Simulation summary

compound, symmetry, method, magnetization M [μB per atom]
tetragonal TlAu3Ge, "P4mm, tetragonal", DFT-PBE, 0.00